DFT results

Crystal, Space group, System, Method, Remark, Result, experiment
MoNi₂, No. 191, "(101̄0) surface plane, thickness t = 10.5 Å", PET-OMat-S (machine-learned potential), -, surface energy σ 2.51 J/m^2, -
Li₂ScMnSe₄, No. 10, "neutral Se vacancy defect (next to 3 Li, 2 Mn and 1 Sc), 32-atom supercell, referenced to the pure elements", HSE06, doubtful: it includes the strain energy of another functional's geometry, formation energy E_f 0.15 eV, -
TaCo₄Al₅, No. 123, "(110) surface plane, thickness t = 8.0 Å", r2SCAN, -, surface energy σ 2.39 J/m^2, -
OsCl₄, No. 65, "Os-site vanadium, 1 of 6 replaced", HSE06+D3(BJ), -, computed largest energy gap near the Fermi level 1.609 eV; computed E_LUMO − E_HOMO 1.609 eV; M_tot per cell 1 μB; largest local spin magnetic moment μ_spin 1.268 μB, -
CsCu₃O₂, No. 164, "Cu-site Pt, x_Pt = 5.56%", optB88-vdW, "doubtful: the moment doesn't fit the electron count, so bands are partly filled on this k-mesh", M_tot per cell 0.557 μB; largest local spin magnetic moment μ_spin 0.188 μB, -
Ag₃NbSe₂Te₂, No. 35, "neutral Ag antisite on the Nb site, 32-atom supercell, referenced to the pure elements", HSE06, doubtful: it includes the strain energy of another functional's geometry, formation energy E_f 5.38 eV, -
Ba₂NH, No. 160, "N-site O, 1 of 7 replaced", B3LYP, -, computed E_LUMO − E_HOMO 0.000 eV, -
Y2AsSb, P63/mmc, "(11-20) surface, 4.2 Å film", HSE06, doubtful: it includes the strain energy of another functional's geometry, surface energy σ 0.89 J/m^2, -
InGa3N2As2, P3m1, "(11-20) surface, 7.2 Å film", r2SCAN, "doubtful: the cells may differ in a second way, such as a distortion that only some of them made, so their differences needn't come from the stated change", surface energy σ -0.09 J/m^2, -
W₃VS₇Te, No. 1, -, PBEsol+DMFT, -, largest local d moment surviving at long times in the paramagnet 0.274 μB; largest equal-time local magnetic moment of any d shell 1.807 μB, -
bcc Ta, -, "(001) surface plane, thickness t = 14.8 Å", WC, doubtful: it includes the strain energy of another functional's geometry, surface energy σ 2.71 J/m^2, "Ta (bcc, Im-3m): mean surface energy = 2.8 J/m²"
WV₂MoSe₈, No. 8, -, r²SCAN+D3(BJ), doubtful: it includes the strain energy of another functional's geometry, enthalpy of formation -0.74 eV/atom, -
LaCrB₄, No. 65, -, r2SCAN, -, cell volume per atom 11.0 Å3/atom, -
CdIn₁₁Al₁₂N₂₄, No. 38, -, r2SCAN, -, lattice parameter a 10.19 Å; lattice parameter b 13.08 Å; c 9.210 Å, -
La₆Co₂Pd, No. 162, -, r²SCAN+rVV10, -, density of states within about 0.2 eV of the Fermi energy 0.998 states/eV per atom, -
MnCoAl₁₂, No. 38, "neutral Al vacancy defect (next to 9 Al and 2 Mn), 28-atom simulation cell", r2SCAN, -, average outward breathing displacement of the defect's nearest neighbours -0.036 Å; maximum host-atom displacement 0.134 Å, -